First-principles data

DFT (PBEsol) run on Bi₆AuPd₃Sb₂ in R3̄ (remark: without LO-TO splitting) finished: highest phonon wavenumber at q = 0 (without LO–TO splitting) = 173 1/cm
r2SCAN meta-GGA run on ZnRh₉Mg₂ in P4/mmm, Cu substituting for Rh (site 1 of 4), 1 in 36 finished: density of states within about 0.4 eV of the Fermi energy = 1.031 states/eV per atom